Computed values

Task: estimate the r2SCAN with HSE06 band edges result for Cu2 Ga1 O4 Sc1 (space group P-3m1, No. 164).
Answer: p-type doping limit above the VBM -0.53 eV and n-type Fermi-level limit below the conduction band edge 1.13 eV

Task: estimate the r2SCAN with HSE06 band edges result for CaCuAs (space group P63/mmc).
Answer: p-type doping limit above the VBM -2.40 eV and n-type Fermi-level limit below the conduction band edge 0.51 eV

Task: estimate the r2SCAN with HSE06 band edges result for ilmenite-type MgGeO<sub>3</sub>.
Answer: p-type doping limit above the VBM 2.01 eV and n-type Fermi-level limit below the conduction band edge 1.15 eV

Q: What does r2SCAN with HSE06 band edges give for ordered Hf<sub>0.25</sub>Zr<sub>0.75</sub>O<sub>2</sub> (space group P1, No. 1) (remark: only lower bounds)?
A: The p-type doping limit above the VBM is 1.03 eV and the n-type Fermi-level limit below the conduction band edge is 0.03 eV.

Q: What does r2SCAN+rVV10 with HSE06 band edges give for Cl2 Nb1 Se2 (space group P-1, No. 2) (remark: only lower bounds)?
A: The p-type doping limit above the VBM is -1.02 eV and the n-type Fermi-level limit below the conduction band edge is 0.21 eV.

Task: estimate the r2SCAN with HSE06 band edges result for B2 O4 Sr1 (space group Pbcn, No. 60) (remark: only lower bounds).
Answer: p-type doping limit above the VBM 0.78 eV and n-type Fermi-level limit below the conduction band edge 1.14 eV

Q: What does r2SCAN with HSE06 band edges give for Ba2 Na2 O2 S4 U1 (space group P-1, No. 2) (remark: only lower bounds)?
A: The p-type doping limit above the VBM is 0.38 eV and the n-type Fermi-level limit below the conduction band edge is 0.37 eV.

Task: estimate the r2SCAN with HSE06 band edges result for As4 Be1 Sn2 Zn1 (space group I-4, No. 82).
Answer: p-type doping limit above the VBM -0.28 eV and n-type Fermi-level limit below the conduction band edge 0.04 eV